DFT results

r2SCAN ΔSCF on r2SCAN+rVV10 geometries run on adsorbate-free W (110) facet, surface W atom (bonded to 10 W, and to 2 O of the adsorbate; 0.1 Å above the adsorbate-free surface's top heavy atom; one of 2 alike) beside reacted O3 (split into 3 × O (on W)), surface coverage 0.88 nm⁻² (remark: its lab check passed, but had no case like this; other products may be lower) finished: binding energy of the W 4f7/2 photoemission line (zero at the Fermi level, calibrated using one measured line) = 31.64 eV, W 4f7/2 core-level shift with respect to the substrate line = 0.25 eV, ΔBE_initial(W 4f7/2) vs. substrate peak = 0.37 eV, core-hole screening contribution to the W 4f7/2 BE shift relative to the substrate signal = -0.12 eV